crystal & system & theory & remark & Hf 4f7/2 CLS relative to the substrate component [eV] \\
\hline
F-terminated amorphous HfO$_2$ (6.7 F nm⁻²) & surface Hf atom (bonded to 3 O and 3 F; 2.7 Å below the adsorbate-free surface's top heavy atom) beside intact adsorbed H2O2, coverage 0.84 per nm² & HSE06 ΔSCF on r²SCAN+rVV10 geometries & its lab check passed, but had no case like this; one small patch, and a learned potential made the glass; the surface is metastable, as it has a lower form; a bond of the surface opens; less sure for a transition metal in a compound & 0.92 \\